DFT results

| Crystal | Space group | Theory | Result |
|---|---|---|---|
| orthorhombic InGa3As3Bi | Amm2, orthorhombic | GGA-PBEsol | volume per atom 26 Å³/atom |
| monoclinic palladium diarsenide (PdAs2) | C2/c, monoclinic | LDA | Debye temperature ΘD from the average sound velocity 309.8 K |